First-principles data

Crystal & Space group & System & Functional & Nearest H–Os separation [Å] & Distance between the H atom and the closest Os site of the perfect lattice [Å] & H jump distance [Å] \\
\hline
Os & No. 194 & H interstitial migration, at the highest saddle for diffusion in three dimensions, H next to 3 Os & r2SCAN & 1.67 & 1.55 & 1.69 \\